## Cu2 Ga1 Pt1 (P4/mmm, no. 123)
r²SCAN results
ΔH$_{f}$: -0.34 eV atom⁻¹

## Ag16BiGa8Al7Te32 (I-4)
r2SCAN+rVV10 results
theoretical energy band gap: 1.04 eV

## La3YO6 (R-3), interstitial P
the study of a defect (r2SCAN, against HSE06's band edges) results
mid-gap defect formation energy in the most favourable chemical-potential limit: 1.98 eV
interstitial formation energy at mid-gap (elemental reference): 1.37 eV

## Na6 Pd1 Sn2 (R-3m, no. 166)
r²SCAN results
volume per atom: 27.5 Å3/atom

## Mg1 P1 Ru2 (Fm-3m, no. 225)
r²SCAN results
density: 8.36 g/cm³
energy relative to the most stable decomposition products: 275 meV per atom
cohesive energy E$_{c}$: 4.67 eV atom⁻¹
total DOS at the Fermi energy: 0.46 per eV per atom

## Mn9 O16 Zn3 (P-4m2, no. 115), face: (0 0 1)
r2SCAN+U results
OER overpotential: 0.75 V
ΔG(OH* → O*): 1.98 eV
OH adsorption free energy: 1.25 eV

## Ca2GaPbN (P21/m)
HSE06 results
theoretical energy band gap: 0.00 eV

## Mo2 Ti2 V1 (R-3m, no. 166)
GGA-PBEsol results
density: 7.51 g/cm³
energy relative to the most stable decomposition products: 34 meV per atom
total DOS at the Fermi energy: 1.35 per eV per atom

## Mg8Zr16N23Se (Pm), no spin
r²SCAN results
volume per atom: 11.9 Å3/atom

## ordered Sr$_{0.8}$Ca$_{0.2}$O (I4/m, no. 87)
HSE06 results
theoretical direct band gap: 4.97 eV

## Mg3 Nb2 O8 (R-3m, no. 166)
r²SCAN results
K$_{0}$: 121 GPa

## C1 O15 Zn16 (Cm, no. 8)
B3LYP results
ΔH$_{f}$: -1.42 eV atom⁻¹

## Cu1 Ga1 Pd3(001) (Cmcm, no. 63)
r²SCAN results
surface formation energy: 1.54 J m⁻²

## Mn3 Si1 W2 (P6$_{3}$/mmc, no. 194)
r²SCAN results
shear modulus of elasticity: 158 GPa
modulus of elasticity: 391 GPa

## Ni4 Pt1 U1 (F-43m, no. 216)
r²SCAN results
density: 14.02 g/cm³
energy relative to the most stable decomposition products: -51 meV per atom
cohesive energy E$_{c}$: 5.36 eV atom⁻¹
total DOS at the Fermi energy: 0.65 per eV per atom

## Er2CoGe6 (Amm2)
r2SCAN+rVV10 results
shear modulus of elasticity: 60 GPa
modulus of elasticity: 149 GPa

## cadmium tin diphosphide chalcopyrite(114)
r²SCAN results
surface formation energy: 0.80 J m⁻²

## LaBi (Fm-3m), (110) surface, slab: large
r²SCAN results
H adsorption energy (r2SCAN): 0.38 eV

## B1 S2 Tl1 (R-3m, no. 166)
r²SCAN results
optical dielectric constant calculated with r2SCAN: 7.13

## O9 Ru3 Sr1 (P6/mmm, no. 191)
r²SCAN results
density: 5.18 g/cm³
energy relative to the most stable decomposition products: 173 meV per atom
cohesive energy E$_{c}$: 4.82 eV atom⁻¹
total DOS at the Fermi energy: 0.37 per eV per atom

## N2 Nb1 Zr1(100) (P4/mmm, no. 123)
r2SCAN+rVV10 results
surface formation energy: 2.42 J m⁻²

## ordered Sc$_{2}$Se$_{2.5}$S$_{0.5}$ (C2/m, no. 12)
r²SCAN results
density: 4.23 g/cm³
energy relative to the most stable decomposition products: 91 meV per atom
cohesive energy E$_{c}$: 5.09 eV atom⁻¹

## Au4 Sn4 Tl3 (Immm, no. 71)
r²SCAN results
ΔH$_{f}$: -0.09 eV atom⁻¹

## Ag8 Al8 O1 S15 (C2, no. 5)
r²SCAN results
volume per atom: 20.7 Å3/atom